We ran DFT (LDA) on monoclinic Ti₅Co₂ (C2/c, monoclinic) (under 10 GPa pressure) (remark: doubtful: the cell's symmetry or starting geometry may have kept it from a lower structure) and found that its density of states within about 0.4 eV of the Fermi level is 1.071 states/eV per atom.
We ran hybrid DFT (HSE06) on tetragonal CrPt₂Cu (P4/mmm, tetragonal) and found that its density of states within about 0.4 eV of the Fermi level is 0.302 states/eV per atom and its largest spin moment on one atom is 3.306 μB.
We ran BEEF-vdW on Ru2Co2Al7 (C2/m) and found that its density of states within about 0.4 eV of the Fermi level is 0.589 states/eV per atom.
We ran hybrid DFT (HSE06) on trigonal V₃WTi₂C₆ (P3̄m1, trigonal) (at the lattice parameters of Ta₃WTi₂C₆) and found that its density of states within about 0.4 eV of the Fermi level is 0.381 states/eV per atom.
When BaPtTeS6 (P-31m) is calculated with DFT (LDA), the density of states within about 0.4 eV of the Fermi level is 0.651 states/eV per atom.
When CoPd2 (Immm) (spins 90° spiral) is calculated with DFT-PBEsol, the density of states within about 0.4 eV of the Fermi level is 1.284 states/eV per atom and the largest spin moment on one atom is 1.990 μB.
When Ga5Al3N5As3 (Pm) is calculated with r2SCAN-L, the density of states within about 0.4 eV of the Fermi level is 0.199 states/eV per atom.
We ran DFT (r2SCAN) on monoclinic Ca₂Ag₂ZnNi₇ (Pm, monoclinic) and found that its density of states within about 0.4 eV of the Fermi level is 0.962 states/eV per atom.
We ran DFT (LDA) on Ca4Co3Ir3Pb2 (R-3m) (+3% biaxial strain in the (0001) plane) and found that its density of states within about 0.4 eV of the Fermi level is 1.065 states/eV per atom, its spin polarisation near the Fermi level is -42.06 % and its largest spin moment on one atom is 1.360 μB.
When trigonal GaAl₅N₅Sb (P3m1, trigonal) (+0.75% biaxial strain parallel to (0001)) is calculated with r2SCAN+rVV10, the density of states within about 0.4 eV of the Fermi level is 0.091 states/eV per atom, the energy relative to the unstrained cell is 1.611 meV/atom and the mean in-plane stress, positive in tension is 2.822 GPa.
We ran r2SCAN+rVV10 on tetragonal RbAgF₃ (I4/mcm, tetragonal) and found that its density of states within about 0.4 eV of the Fermi level is 0.268 states/eV per atom.
We ran vdW-DF3-opt2 on tetragonal IrRh₂Pt₁₂ (I4/m, tetragonal) (under 20 GPa pressure) and found that its density of states within about 0.4 eV of the Fermi level is 1.434 states/eV per atom.